MgEr2 (I4/mmm), (001) surface, 6.6 Å film | PBEsol | mean distance to the nearest neighbour: 3.266 Å | distance between the film's outermost nuclei: 4.047 Å | shortest distance between two atoms: 3.266 Å
V5Si (100) surface (Cmmm), 6.1 Å thick | r2SCAN | mean distance to the nearest neighbour: 2.491 Å | distance between the film's outermost nuclei: 4.115 Å | shortest distance between two atoms: 2.460 Å
WPt2 (001) surface (Cmcm), 9.0 Å thick | r2SCAN | mean distance to the nearest neighbour: 2.661 Å | distance between the film's outermost nuclei: 6.866 Å | shortest distance between two atoms: 2.594 Å
PrRuSi2 (P21/m), (010) surface, 4.1 Å film | PBEsol | mean distance to the nearest neighbour: 2.495 Å | distance between the film's outermost nuclei: 2.803 Å | shortest distance between two atoms: 2.264 Å
Mn3Ga, (10-10) slab, thickness ~9 Å, In replacing the outermost Ga atoms | PBEsol (remark: doubtful) | mean distance to the nearest neighbour: 2.422 Å | height between the outermost atoms: 8.451 Å | distance from a replaced site to the nearest atom of the rest of the film: 2.663 Å
Sc2Ni6Si (C2/m), (110) surface, 8.6 Å film | r2SCAN | mean distance to the nearest neighbour: 2.337 Å | distance between the film's outermost nuclei: 7.385 Å | shortest distance between two atoms: 2.199 Å
BiInSe3 (010) surface (Pnma), 6.1 Å thick | HSE06 | mean distance to the nearest neighbour: 2.594 Å | distance between the film's outermost nuclei: 5.830 Å | shortest distance between two atoms: 2.470 Å
In3AsSSe2 (100) surface (Pmn21), 10.3 Å thick | HSE06 | mean distance to the nearest neighbour: 2.509 Å | distance between the film's outermost nuclei: 10.47 Å | shortest distance between two atoms: 2.378 Å